## CuMn2O4 (space group Imma)
DFT-r2SCAN results
enthalpy of formation: -1.67 eV/atom